monoclinic phosphorus(III) oxide (P21, No. 4) / r2SCAN+rVV10 / mean P Bader volume 13.2 Å^3 / mean O Bader volume 14.5 Å^3
orthorhombic (ClO2)GeF5 (C2221, No. 20) / r2SCAN+rVV10 / mean Ge Bader volume 5.5 Å^3 / mean Cl Bader volume 11.0 Å^3 / mean O Bader volume 14.8 Å^3 / mean F Bader volume 14.0 Å^3
tetragonal MgAg2Ga (P4/mmm, No. 123) / r2SCAN / mean Mg Bader volume 6.0 Å^3 / mean Ag Bader volume 23.2 Å^3 / mean Ga Bader volume 17.3 Å^3
CrVO4-type aluminium orthophosphate / r2SCAN / mean Al Bader volume 3.3 Å^3 / mean P Bader volume 2.7 Å^3 / mean O Bader volume 13.0 Å^3
monoclinic Mn2CrS6 (C2/m, No. 12) / r2SCAN+rVV10 / mean Mn Bader volume 8.9 Å^3 / mean Cr Bader volume 9.1 Å^3 / mean S Bader volume 22.9 Å^3
monoclinic SrPt2In2 (P21/m, No. 11) / r2SCAN / mean Sr Bader volume 19.5 Å^3 / mean Pt Bader volume 28.3 Å^3 / mean In Bader volume 20.6 Å^3
Sc2Ni2Si (C2/c) / r2SCAN / mean Sc Bader volume 11.1 Å^3 / mean Ni Bader volume 17.3 Å^3 / mean Si Bader volume 19.3 Å^3
K2LiIrH6 (P-3m1) / r2SCAN / mean K Bader volume 22.8 Å^3 / mean Li Bader volume 3.5 Å^3 / mean Ir Bader volume 20.5 Å^3 / mean H Bader volume 11.7 Å^3
La2Pt6Si (P-3m1) / r2SCAN / mean La Bader volume 18.4 Å^3 / mean Pt Bader volume 20.4 Å^3 / mean Si Bader volume 9.4 Å^3
rhombohedral SrCaAg2Cl6 (R3, No. 146) / r2SCAN+rVV10 / mean Ag Bader volume 19.8 Å^3 / mean Sr Bader volume 18.8 Å^3 / mean Ca Bader volume 13.2 Å^3 / mean Cl Bader volume 31.5 Å^3
monoclinic Ag3PtRh3O8 (C2/m, No. 12) / r2SCAN / mean Ag Bader volume 22.1 Å^3 / mean Pt Bader volume 12.8 Å^3 / mean Rh Bader volume 12.0 Å^3 / mean O Bader volume 11.1 Å^3
orthorhombic Sc5Ga2Bi2 (Cmce, No. 64) / r2SCAN / mean Sc Bader volume 12.9 Å^3 / mean Ga Bader volume 30.3 Å^3 / mean Bi Bader volume 40.8 Å^3
orthorhombic Na4CoAuO5 (Cmcm, No. 63) / r2SCAN+U / mean Na Bader volume 8.5 Å^3 / mean Co Bader volume 9.3 Å^3 / mean Au Bader volume 20.8 Å^3 / mean O Bader volume 15.6 Å^3
BaZrNb2O8 (P-3m1) / r2SCAN / mean Ba Bader volume 25.5 Å^3 / mean Zr Bader volume 10.1 Å^3 / mean Nb Bader volume 12.0 Å^3 / mean O Bader volume 18.9 Å^3
monoclinic Na2CaCeBr8 (P2/m, No. 10) / r2SCAN+rVV10 / mean Na Bader volume 9.6 Å^3 / mean Ca Bader volume 14.0 Å^3 / mean Ce Bader volume 18.8 Å^3 / mean Br Bader volume 41.5 Å^3
KEu(NH2)3 (P21/c) / r2SCAN / mean K Bader volume 21.5 Å^3 / mean Eu Bader volume 19.6 Å^3 / mean N Bader volume 19.2 Å^3 / mean H Bader volume 5.7 Å^3
rhombohedral Sc4CoIr2 (R-3m, No. 166) / r2SCAN / mean Sc Bader volume 11.3 Å^3 / mean Co Bader volume 17.3 Å^3 / mean Ir Bader volume 33.0 Å^3
tetragonal CoNi2Al3 (P4/mmm, No. 123) / r2SCAN / mean Co Bader volume 18.3 Å^3 / mean Ni Bader volume 17.6 Å^3 / mean Al Bader volume 5.5 Å^3
triclinic C26H36MnN2O14 (P-1, No. 2) / r2SCAN+rVV10 / mean N Bader volume 15.3 Å^3 / mean H Bader volume 4.1 Å^3 / mean Mn Bader volume 10.1 Å^3 / mean C Bader volume 9.8 Å^3 / mean O Bader volume 17.1 Å^3
triclinic ZrTi2O6 (P1, No. 1) / r2SCAN / mean Zr Bader volume 10.0 Å^3 / mean Ti Bader volume 7.0 Å^3 / mean O Bader volume 12.4 Å^3
Y4PtZn2Al (R-3m) / r2SCAN / mean Y Bader volume 16.6 Å^3 / mean Pt Bader volume 33.7 Å^3 / mean Zn Bader volume 24.8 Å^3 / mean Al Bader volume 29.2 Å^3
orthorhombic Y6CuAu5 (Cmmm, No. 65) / r2SCAN / mean Y Bader volume 15.8 Å^3 / mean Cu Bader volume 24.0 Å^3 / mean Au Bader volume 30.8 Å^3
RbPrTe4 (P4/nbm) / r2SCAN+rVV10 / mean Rb Bader volume 29.8 Å^3 / mean Pr Bader volume 21.6 Å^3 / mean Te Bader volume 42.1 Å^3
monoclinic SrAs2O4 (C2/m, No. 12) / r2SCAN+rVV10 / mean Sr Bader volume 16.8 Å^3 / mean As Bader volume 20.0 Å^3 / mean O Bader volume 15.1 Å^3